| compound | space group | case | method | remark | γ$_{surf}$ [J m-2] |
|---|---|---|---|---|---|
| Y$_6$RuGa$_2$ | P$\bar{6}$2m, No. 189 | (10$\bar{1}$0) facet, 6.7 Å thick film | DFT-HSE06 | doubtful: it includes the strain energy of another functional's geometry | 1.1 |